| Crystal | Space group | Case | Functional | Remark | Result |
|---|---|---|---|---|---|
| CdSnSb2 | R3m | Se substituting for Sb (next to 1 Cd and 3 Sn), 1 in 14 | PBE+D3 | - | D(E) averaged from about 0.4 eV below to about 0.4 eV above EF 0.283 states/eV per atom |
| fluorite-type PtGa2 | Fm-3m | - | PBE | doubtful | D(E) averaged from about 0.4 eV below to about 0.4 eV above EF 0.394 states/eV per atom |
| C5Si7 | P3m1 | H substituting for C (site 5 of 5), 20% H | LDA | - | D(E) averaged from about 0.4 eV below to about 0.4 eV above EF 0.120 states/eV per atom |
| rhombohedral NbSiC2 | R3m | neutral Si-on-C antisite defect (Si_C) (next to 3 Nb and 1 Si), 28-atom simulation cell | PBEsol | - | D(E) averaged from about 0.4 eV below to about 0.4 eV above EF 0.376 states/eV per atom |
| hexagonal Si2CGe | P63mc | C-site B (B_C), on 1 of 8 sublattice sites | PBEsol | - | D(E) averaged from about 0.4 eV below to about 0.4 eV above EF 0.151 states/eV per atom |
| MoAl5 | C2/c | - | LDA | - | D(E) averaged from about 0.4 eV below to about 0.4 eV above EF 0.248 states/eV per atom |
| PdNiGe | Pmn21 | neutral Ge-on-Pd antisite (site 1 of 2), 24-atom cell | r2SCAN | - | D(E) averaged from about 0.4 eV below to about 0.4 eV above EF 0.407 states/eV per atom |
| SiGe | C2/c | - | r2SCAN | - | D(E) averaged from about 0.4 eV below to about 0.4 eV above EF 0.123 states/eV per atom |
| Ta2VC3 | C2/m | - | rev-vdW-DF2 | - | D(E) averaged from about 0.4 eV below to about 0.4 eV above EF 0.450 states/eV per atom |
| trigonal tantalum molybdenum chromium nitride Ta3Mo2CrN6 | P3m1 | - | LDA | - | D(E) averaged from about 0.4 eV below to about 0.4 eV above EF 0.436 states/eV per atom |
| L21 NbRu2Al | - | Nb-site Ta (Ta_Nb), on 1 of 8 sublattice sites | r2SCAN | - | D(E) averaged from about 0.4 eV below to about 0.4 eV above EF 0.066 states/eV per atom |
| fcc metallic silver | - | neutral vacancy (V_Ag), 27-atom simulation cell | SCC-DFTB (tight binding) | doubtful: the k-mesh, or the interpolation on it, may be too coarse | D(E) averaged from about 0.4 eV below to about 0.4 eV above EF 0.383 states/eV per atom |
| HgSiCSe | - | two-dimensional crystal, in-plane strain εxx = εyy = +1.5% | WC | - | D(E) averaged from about 0.4 eV below to about 0.4 eV above EF 0.354 states/eV per atom |
| cubic Zn2La intermetallic | Fd-3m | - | PBE | - | D(E) averaged from about 0.4 eV below to about 0.4 eV above EF 0.615 states/eV per atom |
| pyrite-type SiAs2 | Pa-3 | - | PBE | - | D(E) averaged from about 0.4 eV below to about 0.4 eV above EF 0.230 states/eV per atom |
| BeCu3O4 | P3m1 | - | PBE | - | D(E) averaged from about 0.4 eV below to about 0.4 eV above EF 0.783 states/eV per atom; maximum site-projected spin moment 0.025 Bohr magnetons |